Calculated properties

According to PBE+D3, In6SbAs2P3 (P31m) (remark: doubtful: it includes the strain energy of another functional's geometry) has an energy of mixing from In2AsP and In2SbP in the P3m1 structure of -1.056 meV/atom.